Computed values

mBJ run on Na3AsSe3 in P213, I substituting for Se, 1 in 12 finished: net spin magnetic moment per cell = 1 Bohr magnetons, max. atomic spin moment m_s = 0.381 Bohr magnetons
PBEsol run on Al3 As2 B1 P2 in P3m1, no. 156, neutral antisite aluminum on the arsenic sublattice (Al_As) (next to 1 Al and 3 B), periodic cell with 32 atoms (remark: doubtful: the moment doesn't fit the electron count, so bands are partly filled on this k-mesh) finished: net spin magnetic moment per cell = 1.556 Bohr magnetons, max. atomic spin moment m_s = 0.103 Bohr magnetons
r2SCAN run on defect chalcopyrite cadmium gallium telluride, neutral antisite tellurium on the gallium sublattice (Te_Ga) (site 2 of 2), periodic cell with 35 atoms finished: net spin magnetic moment per cell = 1 Bohr magnetons, max. atomic spin moment m_s = 0.222 Bohr magnetons
LDA+U run on Cu1 Mg1 P1 in Pnma, no. 62, neutral antisite copper on the phosphorus sublattice (Cu_P), periodic cell with 24 atoms finished: net spin magnetic moment per cell = 0.004 Bohr magnetons, max. atomic spin moment m_s = 0.000 Bohr magnetons
LDA run on theta-alumina in C2/m, no. 12, neutral aluminum vacancy (V_Al) (6-fold site), periodic cell with 30 atoms finished: net spin magnetic moment per cell = 3 Bohr magnetons, max. atomic spin moment m_s = 0.514 Bohr magnetons
PBE run on Ba2H6CoO6 in P21/c, neutral H vacancy (site 3 of 3), 30-atom cell finished: net spin magnetic moment per cell = 7 Bohr magnetons, max. atomic spin moment m_s = 2.570 Bohr magnetons
HSEsol run on Al4 S1 Se3 in P3m1, no. 156, tin dopant on an aluminum site (Sn_Al) (site 4 of 4), 6.25% Sn-doped (remark: doubtful) finished: net spin magnetic moment per cell = 0.000 Bohr magnetons, max. atomic spin moment m_s = 0.000 Bohr magnetons
r2SCAN run on Ba2 O6 Sn1 Ti1 in Fm-3m, no. 225, iron dopant on a titanium site (Fe_Ti), 1/4 substitution finished: net spin magnetic moment per cell = 4 Bohr magnetons, max. atomic spin moment m_s = 3.368 Bohr magnetons
LAK run on Al1 Ga1 O3 in R32, no. 155, nitrogen dopant on an oxygen site (N_O) (site 1 of 2), 1/24 substitution finished: net spin magnetic moment per cell = 1 Bohr magnetons, max. atomic spin moment m_s = 0.574 Bohr magnetons
PBEsol run on K1 Li1 N2 Sn1 in P-4m2, no. 115, gallium dopant on a tin site (Ga_Sn), 1/6 substitution finished: net spin magnetic moment per cell = 0.999 Bohr magnetons, max. atomic spin moment m_s = 0.117 Bohr magnetons
PBE run on elpasolite dipotassium sodium hexafluoroaluminate, zinc dopant on a sodium site (Zn_Na), 1/4 substitution finished: net spin magnetic moment per cell = 1 Bohr magnetons, max. atomic spin moment m_s = 0.286 Bohr magnetons
PBE run on Ni2AlO4 in I41/amd, Cr substituting for Ni, 1 in 8 (remark: not the ground state) finished: net spin magnetic moment per cell = 0.934 Bohr magnetons